HSE06 run on CsTaCl6 [F-43m] finished: formation energy = -1.72 eV/atom; vs lab value: CsTaCl6 (phase not stated): formation enthalpy = -1410 kJ/mol (single crystal, 298 K)
PET-OMat-S (machine-learned potential) run on CuCrCl3Br [P1] (remark: not the ground state) finished: Hill shear modulus = 3.66 GPa, aggregate Young's modulus Y (VRH) = 8.86 GPa, max. Γ phonon freq. (computed cell) = 377.6 cm^-1, Poisson's ratio (Hill) = 0.209, longitudinal acoustic velocity (polycrystalline average) = 1.849 km/s, isotropic aggregate VS = 1.121 km/s